Computed values

## cubic potassium tantalate (KTaO₃) (Pm3̄m), cubic perovskite, uniaxial tension along [100], lateral stresses relaxed
r²SCAN results
remark: past the first instability in r2SCAN
minimum Ta–O distance at maximum stress among atoms that are neighbors in the unstrained crystal: 1.95 Å
length of the longest original Ta–O bond at the stress maximum: 2.44 Å
minimum K–O distance at maximum stress among atoms that are neighbors in the unstrained crystal: 2.76 Å
length of the longest original K–O bond at the stress maximum: 3.13 Å